Li4SiGeO6 in Cm by PBEsol -> electron effective mass m* 0.57 m_e
3R-molybdenum disulphide by LDA (VWN) -> electron effective mass m* 0.59 m_e; vs experiment: MoS2 (P63/mmc): electron mass 0.85 m_e (approximate, electron-doped surface layer, density of order 1e13 cm-2, ARPES)
Hf2Zr2S5Se3 in Cm, no. 8, two-dimensional crystal, 2 layers by PBE+D3(BJ) (remark: doubtful) -> electron effective mass m* 0.37 m_e
HfSSe in C2/m, no. 12, two-dimensional crystal, 2 layers by PBE+D3(BJ) -> electron effective mass m* 0.32 m_e
Ti2GeO6 in C2, no. 5 by PW91 (remark: doubtful) -> electron effective mass m* 1.80 m_e
Li2CuVS4 in P-42m by LAK -> electron effective mass m* 2.26 m_e
Sc2AlN3 (scandium aluminum nitride) in C2/m, no. 12 by PBEsol (remark: doubtful: the gap is so narrow that the bands may be inverted) -> electron effective mass m* 0.29 m_e
Mg2PCl in P-6m2, no. 187 by revPBE -> electron effective mass m* 0.31 m_e
SrCa3O4 in C2/m by PBEsol (remark: doubtful) -> electron effective mass m* 0.54 m_e
Bi3SbTe6 in Cm, no. 8, two-dimensional crystal, 2 layers by LDA -> electron effective mass m* 0.08 m_e
SiCO4 in P1, no. 1 by PBEsol -> electron effective mass m* 0.62 m_e
SnGeSi2O8 in Pm, no. 6 by PBE -> electron effective mass m* 0.34 m_e
Li3Al2GaS6 (lithium aluminum gallium sulfide) in C2, no. 5 by PBEsol+D3 -> electron effective mass m* 0.23 m_e
rhombohedral boron nitride, two-dimensional crystal, 4 layers by r2SCAN+rVV10 -> electron effective mass m* 0.47 m_e
InAlO3 (indium aluminum oxide) in Cm, no. 8 by PBEsol -> electron effective mass m* 0.26 m_e
Sr2TiHfO6 (strontium titanium hafnium oxide) in I4/m, no. 87 by RPBE (remark: doubtful) -> electron effective mass m* 0.84 m_e